Computed values

Within r2SCAN+U, Fe2NaO3 (space group C2/m) is found to have a maximum local magnetic moment of 3.66 μB, a magnetisation μ0M of 0.00 T and a magnitude of the spin polarisation P at the Fermi energy of 0.0 %.